Within transition-state theory on r2SCAN+rVV10 (no better than guessing on published processes), the initial uptake of tricarbonyl(1,3-cyclohexadiene)ruthenium with no inhibitor on H-terminated Si(100)-(2×1) (one H per dimer atom) vs. a-SiO$_{2}$ (4.1 OH/nm²) (precursor at 10 Pa) (remark: this method missed its lab check on sticking probabilities; first steps on ideal surfaces, not a film's selectivity; one patch of a glass that a learned potential made; the limits are for a further step that takes 1 s or no time; the slab has a lower form; this approach missed its lab check on selectivity; uptake on SiO2 may be too low) is found to have a decadic logarithm of the rate of uptake on H-terminated Si normalised to that on SiO$_{2}$ (lower bound, 150 °C) of -10.7, a decadic logarithm of the rate of uptake on H-terminated Si normalised to that on SiO$_{2}$ (lower bound, 250 °C) of -10.1, a decadic logarithm of the rate of uptake on H-terminated Si normalised to that on SiO$_{2}$ (lower bound, 350 °C) of -8.3, an upper bound of log₁₀ of the uptake rate on hydrogen-terminated silicon relative to SiO$_{2}$ at 150 °C of -2.9, an upper bound of log₁₀ of the uptake rate on hydrogen-terminated silicon relative to SiO$_{2}$ at 250 °C of 1.0 and an upper bound of log₁₀ of the uptake rate on hydrogen-terminated silicon relative to SiO$_{2}$ at 350 °C of 0.8.